First-principles data

We ran r2SCAN on Ba₂Pd₅Si₄ (space group Fmmm) and found that its reflectivity at 450 nm is 35 %, its reflectivity at 550 nm is 41 %, its reflectivity at 633 nm is 46 % and its reflectivity at 650 nm is 48 %.
When K4Ac3US8 (space group R-3m) is calculated with r2SCAN+rVV10, the hole effective mass mh* in the (001) plane is 2.7 mₑ.